{"formula": "monoclinic ZrO2", "sg": "P21/c", "case": "Cl_O, charge 0, spin 1/2, on the O site with 3 Zr at a mean 2.09 Å, about C1 symmetry, nucleus: Zr with 7 O at 2.06 to 2.28 Å, 3.12 Å from the atom with the most spin", "xc": "HSE", "remark": "not checked against measurements", "⁹¹Zr quadrupole coupling constant CQ [MHz]": -8.43, "quadrupole asymmetry parameter": 0.63}